Calculated properties

According to r²SCAN, a Ni₃Os₂Al₆(011) slab (Immm) (no spin) has a workfunction of 4.0 eV.
According to r2SCAN+rVV10, PbLu₃Bi₈Sc₄Te₂₄ (R3m) has a magnetic moment of 0.0 Bohr magnetons per atom.
At the r²SCAN level, Na₃Sr₂SbO₆ (Fddd) shows a ρ of 4.64 g/cm^3, a decomposition energy (negative if stable) of 8 meV atom⁻¹ and a cohesive energy per atom of 4.41 eV/atom.
At the r²SCAN level, CsTa₃TeSe₂S₃ (Amm2) shows a bulk elastic modulus of 36 GPa.
According to r²SCAN, TaGa₂Si (I4/mmm) has a V/N of 15 Å3/atom.
At the HSE level, Mg₂Si₅N₈ (Cc) shows a computed band gap of 4.7 eV.
According to r2SCAN+rVV10, an OsIr₂(011̄1) slab (P3̄m1) has a surface formation energy of 3.1 J/m².
According to r2SCANh, FeSi-type ruthenium monosilicide (P2₁3) has a V/N of 13 Å3/atom.